Computed values

Crystal & Space group & Functional & Remark & Result \\
\hline
SnCrNa₂I₆ & R3, No. 146 & DFT-PBEsol & - & ρ_calc 4.579 g/cm^3; mean nearest-neighbour (NN) spacing 2.915 angstrom; lattice constant a 7.729 angstrom; lattice parameter c 20.57 angstrom; mean distance d_avg of the 6 nearest atoms from the Cr site 2.821 angstrom \\
Cr10MnCu & C2/m & DFT-r2SCAN & doubtful & ρ_calc 6.703 g/cm^3; mean nearest-neighbour (NN) spacing 2.563 angstrom; lattice constant a 8.404 angstrom; cell length b 5.982 angstrom; lattice parameter c 6.634 angstrom; β angle of the conventional unit cell 108.5 ° \\
Lu₃S₂ & R-3m, No. 166 & DFT-r2SCAN & - & ρ_calc 8.897 g/cm^3; mean nearest-neighbour (NN) spacing 2.694 angstrom; lattice constant a 3.701 angstrom; lattice parameter c 27.80 angstrom; first-shell ⟨d⟩ at the Lu site 2.702 angstrom \\
CdGe2Sn3Se6 & C2/m & DFT-r2SCAN & - & ρ_calc 5.969 g/cm^3; mean nearest-neighbour (NN) spacing 2.782 angstrom; lattice constant a 13.02 angstrom; cell length b 5.847 angstrom; lattice parameter c 8.346 angstrom; β angle of the conventional unit cell 107.8 ° \\